formula	system	functional	remark	result
Cu(111) (clean surface)	ordered monolayer of the phosphonic acid C12H11O3P (R-PO(OH)2 → RPO3H* + ½ H2, R = biphenyl-4-yl), 4.55 molecules/nm², 2 per cell	rev-vdW-DF2	this kind of calculation missed its lab check; such changes were mostly too negative	change in work function on coating -2.06 eV
clean (0001) facet of α-phase Al2O3	ordered monolayer of the carboxylic acid C9H18O2 (R-COOH → RCOO* + H*, R = octyl, H* on a surface anion), 2.56 molecules/nm², 1 per cell	BEEF-vdW on rev-vdW-DF2 geometries	this kind of calculation missed its lab check; such changes were mostly too negative	change in work function on coating (the step in the vacuum level, with no band bending) -1.17 eV